DFT results

We ran r2SCAN+rVV10 on orthorhombic AgAlO<sub>2</sub> and found that its conduction-band density of states effective mass is 0.39 m0, its m*<sub>e</sub> along the lightest axis is 0.34 m0, its maximum directional electron effective mass is 0.47 m0, its CB to CB+1 separation ΔE at the CBM k-point is 3.58 eV, its hole density-of-states effective mass is 5.13 m0 and its m<sub>h</sub>* along the lightest direction is 1.91 m0.